Simulation summary

Compound	Space group	Case	Functional	Remark	Energy of adsorption per chlorine atom from 1/2 Cl2, negative when bound, neglecting zero-point vibrations [eV]
iridium	Fm-3m, #225	unsupported (111) film with a thickness of 0.67 nm, made, slab of 3 atomic layers, ordered Cl adlayer (7.8 atoms/nm²) on the top surface	PBEsol on rescaled r2SCAN geometries	not checked against measurements; the adsorbed atoms are so close that they probably repel and overlap	-1.27
copper	Fm-3m, #225	unsupported (100) film with a thickness of 0.72 nm, made, slab of 4 atomic layers, ordered Cl adlayer (7.8 atoms/nm²) on the top surface	RPBE on rescaled r2SCAN geometries	not checked against measurements	-1.65
scandium trialuminide	Pm-3m, #221	unsupported (100) film with a thickness of 1.02 nm, made, 5 atomic layers, Al-terminated on both sides, ordered Cl adlayer of 6 atoms/nm² on the top surface	RPBE on rescaled r2SCAN geometries	not checked against measurements	-2.06